Computed values

Calculations on Pb3SeTe2 (space group P-3m1) with rev-vdW-DF2 yield a bulk modulus K of 44 GPa.
With DFT-r2SCAN, we obtain for Sr3Cd2SnGe (space group No. 44) a length of lattice vector a of 4.669 Å, a cell length b of 4.853 Å, a lattice constant c of 19.85 Å, a density of 5.014 g/cm³ and a ⟨dNN⟩ of 3.036 Å.